Simulation summary

crystal, symmetry, functional, theoretical minimum vertical gap between the valence and conduction bands [eV], density [g/cm^3], ΔE vs. competing phases [meV atom⁻¹]
MgIn16Ge7Te32, I-4, HSEsol, 0.98, 5.45, 88